Task: estimate the HSE06 result for BiSb3Se4Te2 (Pm, #6).
Answer: calculated band gap 0.6 eV